{"formula": "a-GaZnO (Ga:Zn = 2:1)", "case": "Ga atom (bonded to 4 O; 3.08 Å from the defect) at interstitial H (charge -1; as H on metal; nearest metals Ga at 1.6 Å, Ga at 2.7 Å, Zn at 3.0 Å, Zn at 3.0 Å and Ga at 3.1 Å)", "xc": "DFT (r2SCAN)", "remark": "not checked against measurements; a learned potential made the glass; usually not the lowest form at this charge; without the cell's charged background, about 0.2 eV higher per unit of positive charge; with the core hole its sign may differ", "initial-state Ga 1s binding-energy shift (relative to its element's mean in the defect-free film) [eV]": -0.06, "initial-state Ga 1s binding-energy shift (relative to the same atom without the defect) [eV]": -0.01}